Simulation summary

compound; symmetry; theory; average volume per atom [A^3/atom]
monoclinic Fe₃CoAs₈; P2/m; r2SCAN; 15.2